| formula | symmetry | functional | remark | energy of mixing from V3Mo3Si2 and Nb3Mo3Si2 in the R32 structure [meV/atom] |
|---|---|---|---|---|
| NbV2Mo3Si2 | C2 | DFT (LDA) | doubtful: it includes the strain energy of another functional's geometry | 29.20 |